Computed values

[r2SCAN+rVV10] atomic H on a single PtS2 sheet (1T polytype, isolated adatom): shortest adatom–S bond length at the global-minimum site = 1.37 Å, adsorption height at the most stable site, measured from the clean surface's topmost atom = 1.13 Å, Bader charge in the most favourable adsorption site = 0.02 e, magnitude of the Hirshfeld atomic spin population N↑ − N↓ of the adatom at the minimum-energy site = 0.02 μ_B